interstitial H in amorphous InGaZnO4, 168-atom sample no. 8, Fermi level at the conduction band minimum, against ½H2; r2SCAN (remark: a learned potential made the glass; not checked against measurements); formation energy at the most stable site (charge +1) -1.24 eV; formation energy at the most stable site (charge -1, counting only the hydride at -1) 0.89 eV